Computed values

[HSE06] BiGeY(001) surface [Cmcm, no. 63], 12.4 Å film (remark: doubtful: it includes the strain energy of another functional's geometry): E_surf = 0.7 J/m^2
[LDA] ruthenium bismuth arsenide (RuBiAs) [P2₁/c, no. 14], (010) slab, 9.7 Å film (remark: doubtful: it includes the strain energy of another functional's geometry): E_surf = 1.1 J/m^2
[r2SCAN] lanthanum gold sulfide (LaAuS₂) [R-3m, no. 166], (10-10) slab, 7.7 Å film: E_surf = 0.7 J/m^2
[HSEsol] Rh-Au compound RhAu₄ [I4/m, no. 87], (110) slab, 13.5 Å film (remark: doubtful: it includes the strain energy of another functional's geometry): E_surf = 1.5 J/m^2
[PET-OMAD-S (machine-learned potential)] La-Pt-Zn compound La₅PtZn₄ [P4/mmm, no. 123], (110) slab, 5.2 Å film (remark: doubtful: the cells may differ in a second way, such as a distortion that only some of them made, so their differences needn't come from the stated change): E_surf = 0.7 J/m^2
[r2SCAN] Co3PtNi2 [C2/m], (110) surface, 9.7 Å film: E_surf = 2.4 J/m^2
[PET-MAD-S 1.6+D3(BJ) (machine-learned potential)] AsB₃N₂(100) surface [I-4m2, no. 119], 4.2 Å film: E_surf = 1.2 J/m^2
[SG4] Rh-Sn compound Rh₃Sn₄ [R-3m, no. 166], (10-11) slab, 10.5 Å film (remark: doubtful: it includes the strain energy of another functional's geometry): E_surf = 1.1 J/m^2
[LDA] IrPt2 [P-3m1], (10-10) surface, 12.0 Å film (remark: doubtful: it includes the strain energy of another functional's geometry): E_surf = 2.5 J/m^2
[r2SCAN+SOC] cesium lithium antimonide (CsLi₂Sb) [Pmmn, no. 59], (100) slab, 14.3 Å film (remark: doubtful: it includes the strain energy of another functional's geometry): E_surf = 0.5 J/m^2
[r2SCAN] W-Co-Pt compound WCoPt [Imm2, no. 44], (010) slab, 9.2 Å film: E_surf = 2.9 J/m^2
[PET-OMat-S (machine-learned potential)] NbMoN [P4/nmm], (100) surface, 7.7 Å film: E_surf = 2.6 J/m^2
[HSEsol+SOC] potassium mercury aluminum sulfide (KHg₂AlS₄) [I222, no. 23], (100) slab, 12.8 Å film (remark: doubtful: it includes the strain energy of another functional's geometry): E_surf = 0.4 J/m^2
[WC] RhSn4 [I41/acd], (001) surface, 11.6 Å film (remark: doubtful: it includes the strain energy of another functional's geometry): E_surf = 0.7 J/m^2
[PBEsol] Zr-Ag-In compound Zr₅AgIn₄ [P4/mmm, no. 123], (101) slab, 9.2 Å film: E_surf = 1.7 J/m^2
[r2SCAN] zirconium molybdenum oxide (ZrMoO₄) [Cmmm, no. 65], (100) slab, 10.0 Å film: E_surf = 1.2 J/m^2
[HISS] strontium fluorotitanate(11-20) surface [R-3m, no. 166], 7.2 Å film (remark: doubtful: it includes the strain energy of another functional's geometry): E_surf = 0.1 J/m^2
[rMS-RPBEl] rock-salt chromium(III) nitride(001) surface [Fm-3m, no. 225], 6.1 Å film (remark: not the ground state; doubtful): E_surf = 1.3 J/m^2
[r2SCAN+SOC] gadolinium aluminum silicide (GdAl₂Si₂) [P-3m1, no. 164], (11-20) slab, 4.2 Å film (remark: doubtful: it includes the strain energy of another functional's geometry): E_surf = 1.1 J/m^2
[r2SCAN+SOC] La-Ga-Al compound La₂GaAl₅ [Amm2, no. 38], (010) slab, 13.2 Å film (remark: doubtful: it includes the strain energy of another functional's geometry): E_surf = 1.2 J/m^2
[r2SCAN+D3(BJ)-ATM+SOC] Pt-Au compound Pt₄Au₅ [I4/mmm, no. 139], (110) slab, 12.1 Å film (remark: doubtful: it includes the strain energy of another functional's geometry): E_surf = 2.0 J/m^2
[r2SCAN+D3(BJ)-ATM] vanadium niobium oxide (VNbO₄) [I4₁/a, no. 88], (001) slab, 7.6 Å film (remark: doubtful: the cells may differ in a second way, such as a distortion that only some of them made, so their differences needn't come from the stated change): E_surf = 0.9 J/m^2
[PET-OMat-S+D3(BJ) (machine-learned potential)] NiO₄Te(110) surface [Imma, no. 74], 8.5 Å film (remark: not the ground state): E_surf = 0.9 J/m^2
[HSE06] barium arsenide (BaAs₃) [P2₁/c, no. 14], (100) slab, 12.9 Å film (remark: doubtful: it includes the strain energy of another functional's geometry): E_surf = 0.3 J/m^2
[MACE-MPA-0 (machine-learned potential)] lanthanum nickel germanide (LaNiGe) [P4/nmm, no. 129], (100) slab, 8.4 Å film: E_surf = 0.9 J/m^2
[PET-MAD-S 1.6 (machine-learned potential)] Y-Au-Zn compound YAu₄Zn₃ [R-3m, no. 166], (10-10) slab, 3.8 Å film: E_surf = 1.1 J/m^2
[LDA] Cd₅S₃Te₂(100) surface [Imm2, no. 44], 6.5 Å film (remark: doubtful: it includes the strain energy of another functional's geometry): E_surf = 0.4 J/m^2
[HISS] scandium bismuth sulfide (Sc₂BiS) [R-3m, no. 166], (11-20) slab, 5.7 Å film (remark: doubtful: it includes the strain energy of another functional's geometry): E_surf = 0.9 J/m^2
[r2SCAN] BaZnCl4 [Pbcn], (001) surface, 6.8 Å film: E_surf = 0.2 J/m^2
[r2SCAN] GeSi₃Ti₂(110) surface [Pmm2, no. 25], 6.7 Å film: E_surf = 1.4 J/m^2
[EAM (force field)] Zr-Ti-Co-Pd compound ZrTiCoPd [P4mm, no. 99], (110) slab, 8.3 Å film: E_surf = 1.7 J/m^2
[HSE06] cadmium mercury telluride (Cd₂HgTe₃) [Cmc2₁, no. 36], (100) slab, 13.8 Å film: E_surf = 0.2 J/m^2